Simulation summary

r2SCAN+rVV10//rev-vdW-DF2 run on decomposition of adsorbed CCHCH₂CC to adsorbed CCH₂CHC and adsorbed atomic carbon on the Ir(111) surface (remark: the same calculation in rev-vdW-DF2 missed its lab check) finished: E_a from the adsorbed reactant = 1.31 eV
rev-vdW-DF2 run on monoclinic Ti₃O₅ (C2/m) (remark: not checked against measurements) finished: formation free energy at 200 °C including harmonic vibrational contributions, with solid Ti and O₂ gas at 1 bar as reference states = -2.837 eV per atom, formation free energy at 300 °C including harmonic vibrational contributions, with solid Ti and O₂ gas at 1 bar as reference states = -2.778 eV per atom, formation free energy at 400 °C including harmonic vibrational contributions, with solid Ti and O₂ gas at 1 bar as reference states = -2.719 eV per atom
ωB97X-D3(BJ) run on gaseous AlCl2(NMe2)⁺, doublet, cation of: dichloro(dimethylamido)aluminium finished: Hirshfeld charge on Al = 0.68 e, Hirshfeld net atomic charge on each chlorine = -0.09 e, Hirshfeld charge on the NMe2 ligand = 0.50 e, Al Hirshfeld spin population = 0.05, Hirshfeld spin density on each chlorine atom = 0.00, Hirshfeld spin pop. on NMe2 = 0.95
harmonic transition-state theory on RPBE//rev-vdW-DF2 run on C₂H₅* dissociation to C₂H₄* + H* over O-precovered (10.9 nm⁻²), Al-terminated θ-CuAl₂(001), supercell area of 1.46 nm² (remark: the surface itself rearranges; the layer rearranges into a higher form than its reference, and a lower one may exist; the layer has a lower arrangement that the search missed; may include a further rebuilding of the surface) finished: log10 of the reverse rate constant in s⁻¹ at 300 °C, per site at unit coverages = 12.3
RPBE ΔSCF on r2SCAN+rVV10 geometries run on bare Pt(111), surface Pt atom (bonded to 9 Pt, and to C of the adsorbate; 0.1 Å above the adsorbate-free surface's top heavy atom) beside the adsorbed product of the step RuCp2 → C10H9Ru* + H* (RuCp2 dissociates at a C-H bond of a ring), coverage 0.94 per nm² (remark: its lab check passed, but had no case like this; the program warned about the relaxation's electronic state; the product may have lower forms) finished: Pt 4f7/2 binding energy (referenced to the Fermi level, calibrated to one measured line) = 71.77 eV, Pt 4f7/2 relative binding energy (substrate line set to zero) = 0.70 eV
one-shot HSE06 on r2SCAN+rVV10 orbitals and geometries run on substrate-free HfO₂ film 7 cation layers thick, cut parallel to the (110) plane of the tetragonal P42/nmc crystal, clean slab with symmetry constraints, indexed to a 3.6 × 3.6 × 5.2 Å bulk cell (remark: this method missed its lab check; keeps its phase only while its symmetry is held; the k-mesh can miss a band edge) finished: ionisation energy I from bulk E_v (mean of top and bottom faces) = 9.04 eV
RPBE//rev-vdW-DF2 run on Ni(CH3N(CH2)CH2CH(CH3)O)(dmap) adsorbed on Ni-terminated δ-Ni2Si(100) (axes b < a < c), dmap: 1-dimethylamino-2-propoxide (remark: the same calculation in rev-vdW-DF2 missed its lab check) finished: formation energy referenced to solid Ni and gas-phase CH₄, NH₃, H₂O and H₂ = 12.43 eV
r2SCAN+rVV10 run on polar orthorhombic (Pca21) ZrO2 with Ge on 6.25% of the cation sites, (001) film at +2% biaxial strain, one quasi-random Zr30Ge2O64 cell, uniform polarization reversal with the polar and spacer layers swapping roles finished: volume per cation at the transition state = 34.89 Å^3, calculated band gap E_g (at the transition state) = 4.39 eV
LDA on PBEsol geometries run on cubic NiSi₂ (Fm-3m), antisite disorder, S_LRO = 0.74, versus 1 for the ordered crystal and 0 for random site occupancy finished: N(E_F) = 0.31 states/(eV atom), E − E_perfect per atom = 0.130 eV per atom
DLPNO-CCSD(T)/CBS//B3LYP-D4 plus ωB97M-V/SMD solvation run on aqueous reaction Si(NH₂)₂F-NHSiH₃ + F⁻ (Si–N cleavage, SiN_x cluster model), with 2 extra explicit water molecules and 1 M etchant, via an associative route (remark: this method missed its lab check) finished: Gibbs energy of the third reaction intermediate (adduct) minus the summed Gibbs energies of the individual reactants at 25 °C = 17.1 kJ mol⁻¹, ΔG for forming the fourth intermediate, an adduct, from the isolated reactants at 25 °C = 54.0 kJ mol⁻¹, Gibbs energy of the fifth transition state relative to the separated reactants (Si-N breaks and H transfer, 25 °C) = 62.2 kJ/mol, Gibbs energy ΔG of the post-reactive complex relative to the reactants at infinite separation (25 °C) = -26.0 kJ mol⁻¹
LC-ωPBE-D3(BJ)/SMD//B3LYP-D4 with no outer waters run on 1:1 complex formation in water (GeF(OH)₃(H₂O) + HF ⇄ GeF₂(OH)₂(H₂O)₂) (remark: not checked against measurements, and ωB97M-V/SMD's mean absolute error on binding constants is 8.1 log units) finished: log_10 K (25 °C) = -0.1
RPBE//rev-vdW-DF2 run on reaction HfNBr* + H* → HfN* + HBr* on Hf/N-terminated HfN(100) (remark: the program warned about an electronic state; freeing the products takes more than this barrier; only an estimate, as no saddle converged; a reactant or product has no intact minimum) finished: E_a relative to separately adsorbed reactants = 2.94 eV
r2SCAN+rVV10 run on wurtzite AlN(0001) thin film sandwiched between IrAl(110) electrodes under short-circuit conditions, 8-cation-layer film, IrAl (CsCl structure) strained to the film lattice, abrupt monodomain model, polarization pointing from the first layer to the last (remark: not checked against measurements; the electrode is strained by up to 5.8%) finished: local density of states at the Fermi energy in cation plane 7 = 0.0035 per eV per cation, local density of states at the Fermi energy in cation plane 8 = 0.014 per eV per cation
r2SCAN on HSE06 geometries run on sinoite (Si₂N₂O), point defect V_N, charge -2, spin 1/2, about C1 symmetry, nucleus: Si with 1 O at 1.69 Å, 2 N at 1.77 to 1.80 Å and 1 Si at 2.37 Å, 2.37 Å from the atom with the most spin (remark: the isotropic part lacks core polarization) finished: isotropic ²⁹Si hyperfine parameter A_iso = -69.3 MHz, silicon-29 dipolar hyperfine coupling constant (A∥ − A_iso)/2 = -14.0 MHz
r2SCAN ΔSCF on r2SCAN+rVV10 geometries run on bare C54-TiSi2(001), C atom (in C2H5; bonded to 3 H and C, and to Ti of the surface) of reacted GaEt3 (split into C4H10Ga (on Si and Ti) and C2H5 (on Si and Ti)), coverage 0.64 per nm² (remark: its lab check passed, but had no case like this; the thin slab distorts; the surface is metastable, as it has a lower form; other products may be lower) finished: C 1s binding energy (referenced to the Fermi level, calibrated to one measured line) = 285.32 eV
RPBE//rev-vdW-DF2 run on Al(EtCp)I2 adsorbed on Al/Co-terminated CoAl(110) (remark: the same calculation in rev-vdW-DF2 missed its lab check on binding energies; a bond is so stretched that an adsorbate may be little more than its pieces; some starts fell apart, so it may be short-lived) finished: ΔG_ads (harmonic approximation, 200 °C, 10 Pa) = -0.19 eV, ΔG_ads (harmonic approximation, 300 °C, 10 Pa) = 0.13 eV, ΔG_ads (harmonic approximation, 400 °C, 10 Pa) = 0.45 eV
a collision-limit estimate on ωB97M(2)//PBE0-D3(BJ) with Lindemann falloff run on gas-phase reaction CH2CHNCH2 → CH2CNCH2 + H (remark: not checked against measurements) finished: log k upper limit (base 10, k in s⁻¹) at 300 °C and 100 Pa N₂ = -19.8
PBEsol on r2SCAN+rVV10 geometries run on free-standing (100)-oriented anatase TiO₂ film (I41/amd, 12 cation layers thick), clean surface (remark: not checked against measurements; these methods wrongly put other TiO2 phases below rutile) finished: total energy referenced to the bulk rutile structure (space group P42/mnm) = 68.0 meV per cation, E_bulk(parent crystal) − E_bulk(rutile, P42/mnm) = -63.4 meV per cation
rev-vdW-DF2 run on Al(CH₃)I₂* → AlI₂* + CH₃* on Cu(111) (remark: this method missed its lab check) finished: E_a from the adsorbed reactant = 1.26 eV, transition-state energy referenced to the vapor-phase reactant = -0.98 eV
r2SCAN+rVV10 + transition-state theory with a kT/h prefactor run on silicon dangling bond with three oxygen back bonds near the interface between SiO₂ and Si(001) (model 2), 2.6 Å into the amorphous SiO2 from interface 1, total charge 0, reaction: Si• + H2 → Si-H + H (remark: one path at one site in one model; the reactants have a lower arrangement; the same calculation in HSE06 missed its lab check) finished: log10 of the forward rate constant (s⁻¹) from the ZPE-corrected barrier at 125 °C = 9.4, log10 of the forward rate constant (s⁻¹) from the ZPE-corrected barrier at 400 °C = 11.1
HISS run on zinc-blende SiGe (F-43m), Ga on Si's site next to a vacancy of Si, an ordered alloy, net spin 0 μB at charge -1 and 1 μB at charge -2 (remark: the same atoms are lower as another defect; the spin is unsure; a lower electronic state was found; the pair isn't bound at some charges; from an extrapolated curve; such barriers missed their lab check, and real ones can be far lower) finished: classical e⁻ capture barrier (CCD curve crossing, q_initial = -1) = 0.22 eV
B3LYP-D4/C-PCM with no outer waters run on aqueous C10H18N2O8²⁺, singlet, protonated at amine N ×2 and carboxyl O ×4; ligand, in any protonation state: ethylenediaminetetraacetate finished: internuclear distance between the most positively charged H and the O bonded to it = 0.978 Å, ZPVE = 819.3 kJ mol⁻¹
B2GP-PLYP-D3(BJ)//ωB97X-D3(BJ) run on gas-phase ion-pair formation e⁻ + AlH(OtBu) → Al(OtBu)⁺ + H⁻ + e⁻ (remark: not checked against measurements) finished: minimum energy thermochemically required for the reaction at 0 K = 9.28 eV
rev-vdW-DF2 run on surface reaction CH₃N(C)CH₂CNCH₂* + O* ⟶ CH₃N(C)CH₂CNCH* + OH* on the Ni(111) slab (remark: this method missed its lab check) finished: E_a relative to separately adsorbed reactants = 1.42 eV